With MACE-MPA-0 (machine-learned potential), we obtain for InGa3B4O12 (space group R32) a formation energy from the elements of -2.24 eV atom⁻¹.

With PBEsol, we obtain for MgZn2S3 (space group P3m1) a formation energy from the elements of -1.00 eV atom⁻¹.

Calculations on GdNb2Pd8Cu (space group I4/mmm) with PBE+U yield a formation energy from the elements of -0.45 eV atom⁻¹.

With r2SCAN, we obtain for As3AlB2N6 (space group Amm2) (remark: doubtful: it includes the strain energy of another functional's geometry) a formation energy from the elements of 0.09 eV atom⁻¹.

Calculations on BiLiOS (space group P4/nmm) with LDA yield a formation energy from the elements of -1.31 eV atom⁻¹.

With LDA, we obtain for MoC (space group P63mc) a formation energy from the elements of 0.15 eV atom⁻¹. Measurements on MoC (phase not stated) find a formation enthalpy of -8.368 kJ/mol (298 K).

With PBE, we obtain for Nd2FeCo17Si8 (space group Fmmm) a formation energy from the elements of -0.47 eV atom⁻¹.

With rev-vdW-DF2, we obtain for CuGe2TiO5 (space group P3m1) a formation energy from the elements of -1.56 eV atom⁻¹.

With PET-MAD-S 1.6 (machine-learned potential), we obtain for Rb2Pb2H5Br (space group P4/mmm) a formation energy from the elements of -0.21 eV atom⁻¹.

With optB88-vdW, we obtain for Re2S3Se (space group R3m) (remark: doubtful: it includes the strain energy of another functional's geometry) a formation energy from the elements of -0.35 eV atom⁻¹.

With PBE+D3(BJ), we obtain for InGaCdO4 (space group R3m) (remark: doubtful: it includes the strain energy of another functional's geometry) a formation energy from the elements of -1.53 eV atom⁻¹.

With PBE, we obtain for LaMn2Rh (space group Ama2) a formation energy from the elements of -0.12 eV atom⁻¹.

Calculations on PdCo2Ni (space group P21/m) with PBE (remark: doubtful: it includes the strain energy of another functional's geometry) yield a formation energy from the elements of 0.06 eV atom⁻¹.

With r²SCAN+D3(BJ), we obtain for rock-salt indium monoselenide (space group Fm-3m) (remark: doubtful: it includes the strain energy of another functional's geometry) a formation energy from the elements of -0.56 eV atom⁻¹. When InSe (phase not stated) is measured, the formation enthalpy is -0.6115 eV/atom (298.15 K).

Calculations on Ag2Hf2O5 (space group P4/mmm) with LDA yield a formation energy from the elements of -2.46 eV atom⁻¹.

With LDA, we obtain for NiAgPt2 (space group P4/mmm) a formation energy from the elements of 0.09 eV atom⁻¹.

Calculations on W2MoN3 (space group Immm) with LDA yield a formation energy from the elements of -0.28 eV atom⁻¹.

Calculations on MgPb4SSe4 (space group I4mm) with MACE-MPA-0 (machine-learned potential) yield a formation energy from the elements of -0.66 eV atom⁻¹.

With PBEsol, we obtain for PbClI (space group F-43m) a formation energy from the elements of -0.91 eV atom⁻¹.

Calculations on CaHfNi10 (space group P6/mmm) with PET-OMat-S (machine-learned potential) yield a formation energy from the elements of -0.19 eV atom⁻¹.

Calculations on Pb2TiSnO6 (space group P4/mmm) with r2SCAN yield a formation energy from the elements of -2.03 eV atom⁻¹.

With PBE, we obtain for GdCuPb (space group P63/mmc) a formation energy from the elements of -0.36 eV atom⁻¹.

Calculations on PdAs2 (space group C2/c) with rVV10 (remark: doubtful: it includes the strain energy of another functional's geometry) yield a formation energy from the elements of -0.19 eV atom⁻¹.

Calculations on SnSi4C5 (space group I-4m2) with BLYP (remark: doubtful: it includes the strain energy of another functional's geometry) yield a formation energy from the elements of 0.06 eV atom⁻¹.